Computed values

Formula, Case, Functional, Result
polar orthorhombic ZrO2 (space group 29) with a cation-site Ce fraction of 6.25%, "(001) thin film, in-plane biaxial strain +1%, one Zr30Ce2O64 quasirandom supercell, homogeneous ferroelectric switching with the path passing through the tetragonal polymorph", r2SCAN+rVV10, cell volume per cation at the saddle point 34.94 Å3; calculated VBM–CBM gap (at the transition state) 2.58 eV
"yttrium and tantalum co-doped tetragonal-phase ZrO2 (P42/nmc), at 12.5% and 12.5% of cation sites, respectively", "no applied stress, one SQS realization with cell contents Zr24Y4Ta4O64", r2SCAN+rVV10, volume per cation 33.97 Å3
antipolar Pbca polymorph of Hf0.5Zr0.5O2 co-substituted with yttrium (6.25% of metal sites) and gadolinium (6.25% of metal sites) and compensated by oxygen vacancies (3.12% of oxygen sites), "no applied stress, one SQS realization with cell contents Hf14Zr14Y2Gd2O62", r2SCAN+rVV10, volume per cation 34.19 Å3
lutetium-doped wurtzite AlN (8.33% of cation sites), "(0001) film with εxx = εyy = +2% in the film plane, one Al44Lu4N48 SQS supercell, all dipoles reversed together via the layered hexagonal structure", r2SCAN+rVV10, cell volume per cation at the saddle point 19.62 Å3; (c/a)_TS 1.358; calculated VBM–CBM gap (at the transition state) 3.35 eV
"AlN, layered hexagonal, buckling suppressed by constraint, cation-site dopants Mg (8.33%) and Zr (8.33%)", "no applied stress, one SQS realization with cell contents Al40Mg4Zr4N48", r2SCAN+rVV10, volume per cation 20.57 Å3; lattice constant ratio (c/a) 1.265
boron-doped wurtzite GaN (8.33% of cation sites), "(0001) film with εxx = εyy = +3% in the film plane, one Ga44B4N48 SQS supercell, all dipoles reversed together via the layered hexagonal structure", r2SCAN+rVV10, cell volume per cation at the saddle point 22.01 Å3; (c/a)_TS 1.524; calculated VBM–CBM gap (at the transition state) 2.29 eV
scandium-doped wurtzite AlN (25% of cation sites), "(0001) film under +3% biaxial strain, one quasirandom Al36Sc12N48 supercell, lowest of the unconstrained polarization-reversal paths found, 48 f.u. reversed", r2SCAN+rVV10, cell volume per cation at the saddle point 22.77 Å3; (c/a)_TS 1.441; calculated VBM–CBM gap (at the transition state) 2.87 eV
polar orthorhombic (Pca21) ZrO2 with Sc on 6.25% of the cation sites and Mo on 3.12% of the cation sites, "stress-free, one quasi-random Zr29Sc2MoO64 cell", r2SCAN+rVV10, "volume per cation 33.75 Å3; average anion off-centring along the polar direction, relative to the fluorite sites 0.281 Å"